compound  symmetry  system  method  result
(11-20)-oriented Ni₃AgAl₄ surface  R3m, rhombohedral  6.8 Å thin film  PBEsol  density of states within about 0.2 eV of the Fermi energy 0.933 states/eV per atom; spin polarization near the Fermi level -51.72 %; maximum site-projected spin moment 0.705 μB
Fe3Co2Pt4Ni  Pmm2  (110) surface, 8.6 Å film  HSE06  computed E_g 0.0 eV